First-principles data

Si–C bond cleavage by aqueous OH⁻ in the low-k organosilicate cluster model SiF<sub>3</sub>-CH<sub>3</sub> (4 additional explicit water molecules, 1 M etchant, associative mechanism) was studied in LC-ωPBE-D3(BJ)/SMD//B3LYP-D4 (remark: this method missed its lab check), where its G(reactant complex) − G(separated reactants) at 25 °C equals 37.6 kJ/mol, its Gibbs free energy of the first intermediate (adduct) relative to the separated reactants at 25 °C equals -39.0 kJ/mol, its Gibbs energy at 25 °C of the second transition state, where the silicon–oxygen bond forms, referenced to infinitely separated reactants equals 5.1 kJ/mol, its ΔG(IM2) relative to isolated reactants (adduct, T = 25 °C) equals -1.4 kJ/mol, its Gibbs energy of the third transition state relative to the separated reactants (Si-C breaks and H transfer, 25 °C) equals 94.2 kJ/mol and its Gibbs free energy of the product complex relative to the separated reactants at 25 °C equals -145.9 kJ/mol.
Within r²SCAN, ZB Al<sub>0.67</sub>Sc<sub>0.33</sub>N:Ca,O (2.08% of cations replaced by Ca, 2.08% of anions by O) (cell and ions relaxed to zero stress, single Al<sub>31</sub>Sc<sub>16</sub>CaN<sub>47</sub>O SQS cell) (remark: not checked against measurements) is found to have a cell length a of 4.553 Å.
Within transition-state theory on HSE06-D3(BJ)//r²SCAN+rVV10, the etch step CF4(g) → CF3 (on 1 O) + F (on 1 Ti) (CF4 breaking its C-F bond) on pristine anatase TiO<sub>2</sub>(101) (periodic surface cell, 1.16 nm² in area) (remark: not checked against measurements) is found to have a log10 of the rate per vacant site in s⁻¹ for barrier crossing from the gas phase, 1 Torr and 25 °C of -39.3, a log10 of the rate per vacant site in s⁻¹ for barrier crossing from the gas phase, 1 Torr and 250 °C of -21.4, a log10 of the rate per vacant site in s⁻¹ for barrier crossing from the gas phase, 1 Torr and 600 °C of -11.6, a log10(k/s⁻¹) from the adsorbed state at 25 °C of -32.0 and a log10(k/s⁻¹) from the adsorbed state at 250 °C of -13.0.
The reaction N-H* + HfCp(NMe2)3 → N-Hf(C5H5)(NMe2)2* + HNMe2 (HfCp(NMe2)3 = (cyclopentadienyl)tris(dimethylamido)hafnium) at a full inhibitor layer of methanesulfonic acid (bound by MeSO3H + NH2* → CH3SO3* + NH3; 3.4 per nm²), less one molecule per cell, on amorphous Si<sub>3</sub>N<sub>4</sub> film surface with NH<sub>2</sub> and NH site densities of 4.3 and 4.3 nm⁻², respectively (1.16 nm² of surface per supercell) was studied in ωB97M-V//r²SCAN+rVV10 (remark: not checked against measurements; its edge-sharing tetrahedra may be unusually reactive; one patch of a glass that a learned potential made; the slab has a lower form), where its E(separated products) − E(separated reactants) equals 0.03 eV.
the gas-phase electron-impact ion-pair formation ClNO<sub>2</sub> + e⁻ → ClNO⁺ (weakly bound complex) + O⁻ + e⁻ was studied in PBE0-D3(BJ)//ωB97X-D3(BJ) (remark: not checked against measurements), where its thermodynamic energy threshold E<sub>thr</sub> at 0 K equals 12.54 eV.
LiTaO<sub>3</sub> (space group No. 161) (LiNbO<sub>3</sub>-type, (01-12)[0-111] shear, other stress components relaxed) was studied in r²SCAN (remark: not checked against measurements), where its critical engineering shear strain at the stress peak equals 17.5 %.
CsCl-type AuCd was studied in r²SCAN+SOC (remark: not checked against measurements; the lattice has imaginary phonons at 295 K in one or more functionals), where its product of bulk resistivity and electron mean free path, ρ₀λ, for constant mean free path equals 9.40 ×10⁻¹⁶ Ω m².
Within HSE06 at r²SCAN's lattice, a C-for-O substitution in monoclinic Ga<sub>2</sub>O<sub>3</sub> (charge +4, at a 4-fold site of Ga and a 3-fold site of O, C1 symmetry, local vibrational mode: the 2nd highest of 3 found about its light atoms) (remark: its lab check passed, but had no case like this; further local modes may be missing) is found to have a harmonic vibrational frequency (80-site supercell, single k-point) of 1528 1/cm.